## HfO2: monoclinic HfO2 with 1 Mg and 1 O added, in charge state +2, structure ecaf98
PBEsol results
relative energy (starting structure = 0): -0.31 eV